First-principles data

Crystal	System	Method	Remark	Result
isolated slab with 4 metal-atom layers built from bulk ferroelectric Pca21 HfO₂ in the (010) orientation	polar axis c, with 2 H2O taken up on each face per 26 Å² cell	one-shot HSE06 on r²SCAN+rVV10 orbitals and geometries	not checked against measurements; sensitive to the arrangement of H; the k-mesh can miss a band edge	ionisation energy (mean of both faces) 8.12 eV; electron affinity (mean of both faces) 1.71 eV; calculated band gap (counting any surface states) 6.4 eV
isolated slab with 6 metal-atom layers built from bulk ferroelectric Pca21 ZrO₂ in the (001) orientation	polar axis c, 1×2 cell, with 2 × (OH⁻ added on the positive face and H⁺ added on the negative face), doped with 1 Sr for Zr and 1 O vacancy per 53 Å² cell, dopants in the middle layers	one-shot HSE06 on r²SCAN+rVV10 orbitals and geometries	not checked against measurements; sensitive to the arrangement of H; the k-mesh can miss a band edge	ionisation energy (polarization's positive face) 7.27 eV; ionisation energy (polarization's negative face) 7.76 eV; electron affinity (polarization's positive face) 2.14 eV; electron affinity (polarization's negative face) 2.63 eV; calculated band gap (counting any surface states) 5.1 eV